* C13H12Cl2N4OPb (P-1): r2SCAN+rVV10 field gradient Vzz (Pb) 6.57 ×10²¹ V/m², field gradient's asymmetry (Pb) 0.38, field gradient Vzz (O) -14.7 ×10²¹ V/m², field gradient's asymmetry (O) 0.32, quadrupole coupling size (O) 9.11 MHz, highest NQR line (O) 2.68 MHz